Calculated properties

[GAM] TlMnAsI6(11-20) surface (space group P312, No. 149), 11.0 Å slab: net spin moment = 0.56 μB/atom
[DFT (PBEsol)] Mg3RhPt2(10-10) surface (space group P-3m1, No. 164), 7.6 Å slab: surface energy = 1.90 J/m^2
[optB88-vdW] SrScIn, (100) slab, ~7 Å thick, indexed on the ordered crystal's axes: vacuum work function = 2.74 eV
[hybrid DFT (HSE06)] SnGe9Si2 (space group P-4m2), neutral F interstitial, 48-atom cell, from the pure elements (remark: doubtful: it includes the strain energy of another functional's geometry): formation energy E_f = -1.55 eV